Formula  Case  Method  Result
transition state of the gas-phase reaction Si(CH3)3(N(CH3)2) + Si(OCH3)(OSiH3)3 → Si(CH3)3(OSi(OSiH3)3) + N(CH3)3  singlet path; second reactant: a molecular model of a methoxy group; surface modeled: silica  ωB97X-D3(BJ)  breaking Si–N bond length 1.82 Å; Mayer bond order of the scissile silicon–nitrogen bond 0.76; breaking C–O bond length 2.00 Å; Mayer bond order of the scissile carbon–oxygen bond 0.34; forming Si–O bond length 2.47 Å; Si–O Mayer bond order (forming bond) 0.12
the second intermediate in the aqueous cleavage of the Si-N bond of Si(OSiH3)(NH2)2-NHSiH3 (a cluster model of silicon oxynitride) by HF2⁻  3 further explicit waters, etchant at 1 mol/L, associative path; at this point: adduct  B3LYP-D4/C-PCM  r(Si–N_leaving) 1.956 Å; internuclear separation R(Si–F) of the new bond 1.714 Å; bond angle between the newly attached and departing groups 177 deg